{"formula": "triclinic Be₁₅In₂Mg₇Te₂₄", "sg": "P1", "case": "carriers: both", "xc": "HSE", "HSE06 electron effective mass along the lightest direction without SOC [m_e]": 0.60, "HSE06 electron effective mass along the heaviest direction without SOC [m_e]": 2.74, "assured DOS mass md* for electrons from non-SOC HSE06 [m_e]": 0.73, "n-type Fermi surface complexity factor Nv*K* (HSE06 without SOC)": 1.4, "assured Fermi surface complexity factor for electrons from HSE06 without spin-orbit coupling": 1.0, "smallest same-k energy spacing of the first and second conduction bands near the band edge in HSE06 without spin-orbit interaction [eV]": 0.19}